Simulation summary

compound, space group, functional, remark, E_form [eV/atom]
CuAu-ordered GaInSb2, P-4m2, SevenNet-0 (machine-learned potential), -, -0.1
NbYBe2Si2, "P-3m1, no. 164", PET-OMAD-S (machine-learned potential), -, -0.6
CdPb3Te4, "C2/m, no. 12", MACE-MPA-0 (machine-learned potential), -, -0.4
AuBiNCl, R3m, rSCAN, doubtful: it includes the strain energy of another functional's geometry, 0.5